DFT results

## Sr2CuO2I2, sheet, +1% biaxial strain in its plane
PBE+D3(BJ) results
remark: doubtful
density of states within about 0.2 eV of the Fermi level: 0.149 states/eV per atom

## Zn4Te2SSe (Amm2, #38), under 6 GPa pressure
PBE+D4+SOC results
hole mass (harmonic mean over directions): 0.207 m_e

## La2GaAlO6 (R-3)
DFT-PBE results
theoretical smallest direct gap: 4.451 eV

## In2AlSb3 (I-4m2, #119)
DFT-r2SCAN results
mean electron mass: 0.04 electron masses

## MgIn2Se4 (magnesium indium selenide), sheet
DFT-r2SCAN results
theoretical band gap: 1.3 eV

## GeBiSbTe4 (I-4m2)
DFT-PBE results
volume: 33 Å³ per atom

## Co2NiPt (I4/mmm, #139)
PET-OMat-S (machine-learned potential) results
bulk modulus: 166 GPa

## Y4P2Te3 (P-6m2, #187)
DFT (LDA) results
energy of formation: -0.9 eV per atom